Calculated properties

We ran r²SCAN with semicore states on a Zn atom (bonded to 4 O at 1.98 to 2.01 Å) in InGaZnO4 (amorphous, quench rate = 3 K/ps) (no defects, quench #8) (remark: such values missed their lab check; a learned potential made the glass) and found that its C_Q(⁶⁷Zn) is -13.2 MHz.

When the gas-phase reaction AlMe2(SiMe3) → AlMe2 + SiMe3 is calculated with a collision-limit estimate on ωB97M(2)//PBE0-D3(BJ) (remark: not checked against measurements), the log₁₀ of the upper-bound high-pressure-limit rate coefficient in s⁻¹ at 200 °C is -14.0, the log₁₀ of the upper-bound high-pressure-limit rate coefficient in s⁻¹ at 300 °C is -8.5 and the log₁₀ of the upper-bound high-pressure-limit rate coefficient in s⁻¹ at 400 °C is -4.6.

When the dissociation step *CH2C(O)CHCO → *CH2C(CH)O + *CO on the (0001) facet of Ru is calculated with harmonic transition-state theory on r²SCAN+rVV10//rev-vdW-DF2 (remark: the same calculation in rev-vdW-DF2 missed its lab check on barriers), the log10(kf/s⁻¹) at 200 °C is 4.3, the log10(kf/s⁻¹) at 300 °C is 6.0, the log10(kf/s⁻¹) at 400 °C is 7.2 and the log10 of the site-normalized backward rate constant in s⁻¹ at unit coverages, 300 °C is 2.9.

When the reaction CH3CH* → CH2CH* + H* on W(110) is calculated with harmonic transition-state theory on optB88-vdW//rev-vdW-DF2 (remark: the same calculation in rev-vdW-DF2 missed its lab check on barriers), the log10(kf/s⁻¹) at 200 °C is 11.7, the log10(kf/s⁻¹) at 300 °C is 11.9, the log10(kf/s⁻¹) at 400 °C is 12.1 and the log10 of the site-normalized backward rate constant in s⁻¹ at unit coverages, 300 °C is 4.5.

We ran ωB97M-V//ωB97X-D3(BJ) on the gas-phase electron-impact dissociative ionization e + CF3COOH → CF3⁺ + HOCO + 2e (parent molecule: trifluoroacetic acid) and found that its thermochemical onset at 0 K is 12.84 eV.

We ran PBE0-D3(BJ)//ωB97X-D3(BJ) on gaseous GeClBr (name: bromochlorogermylene) (remark: not checked against measurements) and found that its adiabatic ionisation energy is 9.76 eV, its EA_vert is 1.31 eV, its AEA is 1.57 eV and its VDE of the anion is 1.75 eV.

We ran optB88-vdW//r²SCAN+rVV10 on the reaction OH* + benzotriazole → C6H4N3* + H2O on methylated amorphous SiO2 (a model of SiOCH), with 2.8 Si-CH3 and 1.4 OH per nm² (1.45 nm² cell) (remark: not checked against measurements; one patch of a glass that a learned potential made; the slab may have a lower form) and found that its energy of the adsorbed products relative to the separated reactants is -0.12 eV, its reaction energy from the separated reactants to the separated products is 0.18 eV and its desorption energy of the gaseous by-product is 0.30 eV.

When the reaction O-H* + Hf(NMe2)4 → O-Hf(NMe2)3* + HNMe2 (Hf(NMe2)4 = tetrakis(dimethylamido)hafnium) at a full inhibitor layer of butylphosphonic acid (bound by BuPO3H2 + OH* → PC4H10O3* + H2O; 3.3 per nm²), less one molecule per cell, on a-HfO2 (6.7 OH/nm²) (simulation cell cross-section 1.19 nm²) is calculated with rev-vdW-DF2//r²SCAN+rVV10 (remark: not checked against measurements; one patch of a glass that a learned potential made), the ETS relative to the separated reactants is -0.66 eV, the activation barrier from the adsorbed state is 0.20 eV and the transition-state energy difference between the inhibited and uninhibited surfaces (inhibited − uninhibited, each at its best site) is 1.01 eV.

We ran rev-vdW-DF2 on an ordered monolayer of the thiol C8H18S (R-SH → RS* + ½ H2, R = octyl) on pristine (111) facet of Ir (coverage 3.93 molecules nm⁻², 1 per surface cell) and found that its number of tail bonds in the gauche conformation is 0 per cell, its mean count of surface attachment bonds is 3 per molecule and its average S–Ir bond length (molecule–surface) is 2.56 angstrom.

We ran r2SCAN on the 180° domain wall on (110) in polar orthorhombic (Pca21) Hf0.5Zr0.5O2 (with the tetragonal pattern reversed and the polar layers shifted by half a cell, cations ordered in planes that alternate along c) (remark: not checked against measurements) and found that its DW energy is 746 mJ/m², its coherent domain-wall motion barrier per step, with O kept in its cation tetrahedron is 147.1 mJ/m² and its change in polarization across the wall, with oxygen staying in its cation tetrahedron is 103.7 μC cm⁻².

When an O atom (bonded to 1 In and 2 Ga; 3.76 Å from the defect) at interstitial H (charge +1; as a hydroxyl; nearest metals Ga at 2.4 Å, Ga at 2.5 Å, In at 2.7 Å, Ga at 2.8 Å and Ga at 3.0 Å) in In-Ga-O in the amorphous phase (In:Ga at. ratio 1:5) is calculated with LAK on r²SCAN geometries (remark: such values missed their lab check; a learned potential made the glass), the ¹⁷O quadrupole coupling C_Q (eQV_zz/h) is 3.69 MHz.

We ran PBEsol on HSE06 geometries on Ag on Si's site in diamond cubic Si [Fd-3m] (charge 0, spin 1/2, about Cs symmetry, nucleus: Si with 4 Si at 2.35 to 2.36 Å, 3.78 Å from the atom with the most spin, mean of 4 alike) (remark: not the lowest state that a search found; not HSE06's ground state; may be spin-contaminated; sensitive to the k-mesh; rough, as it's sensitive to the k-mesh; the isotropic part lacks core polarization) and found that its isotropic hyperfine interaction with the ²⁹Si nucleus is -18.4 MHz and its anisotropic ²⁹Si hyperfine constant b (A∥ = a + 2b) is -3.88 MHz.

When the aqueous cleavage of the Ge-O bond of Ge(OH)3-OGe(OH)3 (a cluster model of GeO2) by HF (3 further explicit waters, etchant at 1 mol/L, associative path) is calculated with r²SCAN-D4/SMD//B3LYP-D4 (remark: this method missed its lab check), the Gibbs free energy barrier at 25 °C (largest rise from the reactants or any preceding minimum) is 22.2 kJ mol⁻¹ and the common logarithm of the transition-state theory (TST) rate per bond per second in 1 molar etchant at 25 °C is 8.9.

When the acid–base equilibrium [NbO(OH)(H2O)4]²⁺ ⇌ H⁺ + [NbO(OH)2(H2O)3]⁺ in aqueous medium is calculated with r²SCAN-D4/SMD//B3LYP-D4 with 12 explicit outer waters (remark: the same calculation in ωB97M-V/SMD missed its lab check; the method's mean absolute error on like measurements is 2.6 log units), the pKa value at 25 °C is -1.4.

We ran r²SCAN ΔSCF on an O atom (neighbours Zn at 2.05 Å (which has 4 O), Ga at 2.08 Å (4 O), In at 2.16 Å (6 O), In at 2.19 Å (6 O); 3.81 Å from the defect) at interstitial H (charge -1; as H on metal; nearest metals Ga at 1.8 Å, In at 2.1 Å, Zn at 2.6 Å, Zn at 2.7 Å and In at 3.0 Å) in a-InGaZnO (In:Ga:Zn = 2:1:1) (remark: not checked against measurements; a learned potential made the glass; usually not the lowest form at this charge; without the cell's charged background, about 0.2 eV higher per unit of positive charge) and found that its XPS chemical shift ΔEb of the O 1s level relative to its mean in the defect-free film is -0.26 eV.

When gaseous ZrCp(OH)3 (name: (cyclopentadienyl)trihydroxozirconium) is calculated with B2GP-PLYP-D3(BJ)//ωB97X-D3(BJ) (remark: not checked against measurements; the ion is at best metastable), the AEA is -0.50 eV and the VDE of the anion is 0.77 eV.

We ran HSE06 on r²SCAN geometries on an O atom (neighbours Ga at 1.90 Å (which has 4 O), Zn at 2.04 Å (3 O), In at 2.17 Å (6 O), In at 2.49 Å (6 O); 3.14 Å from the defect) at an O vacancy (charge +1; the missing O was bonded to 1 In, 1 Ga and 2 Zn; nearest metals Zn at 2.1 Å, Zn at 2.1 Å, In at 2.5 Å, Ga at 2.9 Å and Ga at 3.2 Å) in amorphous In-Ga-Zn oxide (In:Ga:Zn = 3:1:2) (remark: not checked against measurements; a learned potential made the glass; it may ionize in a larger cell; this form is never the stable one in HSE06) and found that its ¹⁷O a_iso is -67.0 MHz, its ¹⁷O hyperfine coupling Axx (smallest-magnitude principal value) is -61.1 MHz, its principal ¹⁷O hyperfine coupling constant of intermediate magnitude is -61.5 MHz and its principal ¹⁷O HFCC (largest in magnitude) is -78.5 MHz.

When a freestanding (111)-oriented ZrO2 thin film 4 cation layers thick, cut from the ferroelectric orthorhombic Pca2_1 phase (bulk P ∥ c, clean slab) is calculated with HSE06 on r²SCAN+rVV10 geometries (remark: not checked against measurements; the k-mesh can miss a band edge), the ionisation potential at the positive polar surface is 6.70 eV, the ionization potential (IP) of the negative polar face is 7.87 eV, the E_vac − E_CBM at the positive polar face is 2.43 eV, the electron affinity of the negative polar surface is 3.60 eV and the calculated band-gap energy (counting any surface states) is 4.3 eV.

We ran LAK on r²SCAN geometries on a Zn atom (neighbours O at 1.90, 1.93, 1.98 and 2.02 Å; nearest metal Zn at 2.73 Å; 4.25 Å from the defect) at an O vacancy (charge +1; the missing O was bonded to 1 Ga and 3 Zn; nearest metals Ga at 1.7 Å, Zn at 1.8 Å, Zn at 2.8 Å, Zn at 2.8 Å and Zn at 3.1 Å) in Ga-Zn-O in the amorphous phase (Ga:Zn at. ratio 1:5) (remark: a learned potential made the glass; this form is never the stable one in HSE06) and found that its s-orbital spin population in the atom's PAW sphere is 0.004 electrons, its p contribution to the atom's net spin in its projector augmented-wave (PAW) sphere is 0.004 electrons and its local d spin magnetization in the PAW sphere is 0.002 electrons.

When CH2 on the bare p(2×2)-reconstructed Ge(100) surface with buckled dimers (molecular adsorption, coverage 0.78 nm⁻²) is calculated with HSE06-D3//r²SCAN+rVV10 (remark: the same calculation in r2SCAN+rVV10 missed its lab check; at best metastable, as a reacted form is lower in r2SCAN+rVV10), the adsorption energy E_ads (negative = exothermic) is -3.94 eV.

When atomic H adsorbed on Si-terminated C49-TiSi2(021) (axes a < c < b) is calculated with rev-vdW-DF2 (remark: this method missed its lab check), the E_f [reference species: H2(g)] is -0.41 eV.

When CH3N(CH3)CH2C(CH3)O adsorbed on NiSi(111) exposing both Ni and Si atoms is calculated with detailed balance with unit sticking on r²SCAN+rVV10//rev-vdW-DF2 (remark: the same calculation in rev-vdW-DF2 missed its lab check on binding energies), the base-10 logarithm of the desorption rate constant in s⁻¹ at 200 °C is -11.8, the base-10 logarithm of the desorption rate constant in s⁻¹ at 300 °C is -6.1 and the base-10 logarithm of the desorption rate constant in s⁻¹ at 400 °C is -2.1.

We ran r²SCAN ΔSCF on r²SCAN+rVV10 geometries on a C atom (bonded to 2 H, C and Zn; one of 2 alike) of gaseous diethylzinc (ZnEt2) (isolated gas-phase molecule) (remark: its lab check passed, but lacked some of these elements) and found that its vacuum-referenced C 1s core-level binding energy calibrated against one experimental peak is 289.46 eV, its C 1s core-level shift with respect to C bound to 4 H atoms in gaseous CH4 is -1.39 eV, its initial-state contribution to the C 1s core-level shift relative to C bonded to 4 H in gas-phase CH4 is -0.08 eV and its final-state contribution to the C 1s core-level shift relative to C bonded to 4 H in gas-phase CH4 is -1.31 eV.

When a 2-atom W cluster on bare β-Mo2N(001) (lowest form found, unreacted with the surface) is calculated with r²SCAN+rVV10 (remark: this method missed its lab check; rests on an intact structure that is metastable against reacting with the surface; the slab's magnetism may be an artefact), the Eb = [n E_adatom/slab − E_cluster/slab − (n − 1) E_slab]/n is 0.34 eV, the binding energy of one atom to the rest of the adsorbed cluster, relative to an isolated adatom (positive if bound) is 0.69 eV, the E_form per atom (vs. bulk metal) is 2.69 eV and the average energy per atom needed to remove all atoms of the cluster from the surface to vacuum as free atoms is 5.66 eV.